With DFT-LDA, we obtain for Si$_{3}$Ge$_{2}$Sn (#156) ((0001) biaxial strain, ε = -0.5%) a lowest optical phonon at the zone centre (negative if imaginary) of 59.17 cm⁻¹.
Calculations on In3GaP2As2 (Cm) (+1% uniaxial strain along [010]) with HSE06@PBE yield a calculated band gap of 0.8 eV.